Computed values

At the DFT-LDA level, GeSiO4 in I41md, #109 shows an electron effective mass m* of 0.36 m_0.